First-principles data

HSE06 predicts that a two-dimensional crystal of In$_{6}$TeS$_{5}$ (remark: doubtful: it includes the strain energy of another functional's geometry) has an energy of mixing from InTe and InS as such sheets of 8.252 meV/atom.